- Zn in place of one Sc atom 0.2 Å below the Al/Sc-terminated Al3Sc(111) surface: BEEF-vdW on rescaled rev-vdW-DF2 geometries (remark: the same calculation in rev-vdW-DF2 missed its lab check on pure metals) substitution energy (Zn taken from solid Zn, Sc returned to solid Sc) 1.71 eV, segregation energy (from the like site 4.9 Å deep, negative if this site is favored) -1.02 eV